Computed values

formula; system; method; d_min(O–Al), q = +1 [angstrom]; magnitude of the O displacement from its lattice site for defect charge +1 [angstrom]
rhombohedral aluminum fluoride; O_F center; r2SCAN; 1.99; 0.16